DFT results

Task: estimate the r²SCAN+rVV10 on rev-vdW-DF2 geometries result for an ordered monolayer of the thiol C4H10S (R-SH → RS* + H*, R = butyl, H* on a surface anion) on clean (001) surface of monoclinic WO3 (1.84 molecules per nm², 1 per cell) (remark: this kind of calculation missed its lab check; such changes were mostly too negative; protons moved, so the layer isn't quite the equation's product).
Answer: work function shift ΔΦ on coating (vacuum-level step, excluding band bending) -1.35 eV

Task: estimate the rev-vdW-DF2 result for an ordered monolayer of the carboxylic acid C19H38O2 (R-COOH → RCOO* + H*, R = octadecyl, H* on a surface anion) on Al2O3(0001) (α phase, clean surface) (3.41 molecules per nm², 2 per cell) (remark: this kind of calculation missed its lab check; such changes were mostly too negative).
Answer: work function shift ΔΦ on coating (vacuum-level step, excluding band bending) -0.76 eV

Q: What does rev-vdW-DF2 give for an ordered monolayer of the thiol C12H26S (R-SH → RS* + H*, R = dodecyl, H* on a surface anion) on clean Cu2O(111) (4.84 molecules per nm², 3 per cell) (remark: this kind of calculation missed its lab check; such changes were mostly too negative; a non-stoichiometric surface may be more stable; the molecules pull a cation off the surface, and may etch it)?
A: The work function shift ΔΦ on coating (vacuum-level step, excluding band bending) is -1.46 eV.

Q: What does optB88-vdW on rev-vdW-DF2 geometries give for an ordered monolayer of the carboxylic acid C11H5F17O2 (R-COOH → RCOO* + H*, R = 1H,1H,2H,2H-perfluorodecyl, H* on a surface anion) on bare monoclinic HfO2(001) (2.53 molecules per nm², 2 per cell) (remark: this kind of calculation missed its lab check; such changes were mostly too negative; includes a rearrangement of the surface)?
A: The work function shift ΔΦ on coating (vacuum-level step, excluding band bending) is -0.96 eV.

Q: What does optB88-vdW on rev-vdW-DF2 geometries give for an ordered monolayer of the phosphonic acid C8H19O3P (R-PO(OH)2 → RPO3H* + ½ H2, R = octyl) on bare Cu(111) (5.21 molecules per nm², 2 per cell) (remark: this kind of calculation missed its lab check; such changes were mostly too negative; noisy by about 0.05 eV)?
A: The work-function modification Δϕ due to the coating is -1.23 eV.

Task: estimate the BEEF-vdW on rev-vdW-DF2 geometries result for an ordered monolayer of the phosphonic acid C12H27O3P (R-PO(OH)2 → RPO3H* + H*, R = dodecyl, H* on a surface anion) on pristine anatase TiO2(101) (3.45 molecules per nm², 2 per cell) (remark: this kind of calculation missed its lab check; such changes were mostly too negative).
Answer: work function shift ΔΦ on coating (vacuum-level step, excluding band bending) -1.27 eV

Q: What does optB88-vdW on rev-vdW-DF2 geometries give for an ordered monolayer of the amine C6H7N (R-NH2 → RNH2*, R = phenyl) on bare Ru(0001) surface (4.54 molecules per nm², 2 per cell) (remark: this kind of calculation missed its lab check; such changes were mostly too negative; noisy by about 0.05 eV; not every molecule is bonded to the surface)?
A: The work-function modification Δϕ due to the coating is -1.40 eV.

Task: estimate the BEEF-vdW on rev-vdW-DF2 geometries result for an ordered monolayer of the phosphonic acid C11H25O3P (R-PO(OH)2 → RPO3H* + ½ H2, R = undecyl) on bare W(110) (4.72 molecules per nm², 1 per cell) (remark: this kind of calculation missed its lab check; such changes were mostly too negative).
Answer: work-function modification Δϕ due to the coating -2.94 eV

Task: estimate the BEEF-vdW on rev-vdW-DF2 geometries result for an ordered monolayer of the thiol C2H6S (R-SH → RS* + ½ H2, R = ethyl) on bare Co(0001) surface (3.81 molecules per nm², 1 per cell) (remark: this kind of calculation missed its lab check; such changes were mostly too negative).
Answer: work-function modification Δϕ due to the coating -1.68 eV

Task: estimate the r²SCAN+rVV10 on rev-vdW-DF2 geometries result for an ordered monolayer of the phosphonic acid C6H7O3P (R-PO(OH)2 → RPO3H* + ½ H2, R = phenyl) on bare Mo(110) surface (3.58 molecules per nm², 1 per cell) (remark: this kind of calculation missed its lab check; such changes were mostly too negative).
Answer: work-function modification Δϕ due to the coating -2.00 eV